First-principles data

Calculations on a 2D slab of Zr$_2$Se$_2$TeS with r²SCAN (remark: doubtful: it includes the strain energy of another functional's geometry) yield a mixing energy relative to isostructural ZrSeTe and ZrSeS sheets of 3.846 meV atom⁻¹.
Calculations on a 2D slab of Zr$_4$Se$_4$TeS$_3$ with HSEsol (remark: doubtful: it includes the strain energy of another functional's geometry) yield a mixing energy relative to isostructural ZrSeTe and ZrSeS sheets of -1.739 meV atom⁻¹.